Simulation summary

[r²SCAN] HfVZn2 [Imm2, orthorhombic]: maximum atomic magnetic moment μ_max = 2.40 μ_B, saturation magnetic polarisation Js = 0.00 T, spin polarization ratio at the Fermi energy (absolute value) = 1 %, energy by which FM order is favored over the best competing order = -72 meV per magnetic atom
[r²SCAN] HfMo3O6 [P-1, triclinic]: crystal density = 7.98 g/cm^3, formation energy ΔEcp relative to the most competing phases = 50 meV per atom, cohesive energy per atom = 6.39 eV atom⁻¹, DOS at the Fermi level = 0.12 per eV per atom
[r2SCAN+U] BiVO3 [Cc, monoclinic] (remark: not an altermagnet): degree of spin polarisation of a current flowing in the best direction = 0.00 %, max. AM spin splitting = 0.00 eV, mean altermagnetic spin-splitting energy ⟨ΔE⟩ = 0.000 eV
[r²SCAN] ScTi3CoPd11 [Amm2, orthorhombic]: formation energy = -0.66 eV atom⁻¹
[r2SCAN+rVV10] Sc2SbTe3 [Cm, monoclinic]: formation energy = -1.18 eV atom⁻¹
[r²SCAN] TaVGe2 [P21], no spin: computed bandgap energy = 0.00 eV
[r²SCAN] SrNi4Si [Pnma, orthorhombic]: V/N = 14.8 A^3/atom
[r²SCAN] CoNi6Ga [P4/mmm, tetragonal], (101) surface plane: work function Φ = 4.60 eV